Calculated properties

a polar o-phase (Pca21) HfO2 (101) film with 8 layers of metal ions and vacuum on both sides (polar axis ∥ c, double-sided NH3 adsorption at 3 per 36 Å² per face) was studied in r2SCAN on r2SCAN+rVV10 geometries (remark: not checked against measurements), where its ΔE_bulk of the parent phase relative to the m-phase (P21/c) equals 61.7 meV per cation.

a polar o-phase (Pca21) ZrO2 (011) film with 8 layers of metal ions and vacuum on both sides (polar axis along c, 1×2 cell, F⁻ adsorption on the positive face and F-for-O substitution on the negative face, 3 of each per 76 Å² cell) was studied in r2SCAN+rVV10 (remark: not checked against measurements), where its ΔE_bulk of the parent phase relative to the m-phase (P21/c) equals 34.8 meV per cation.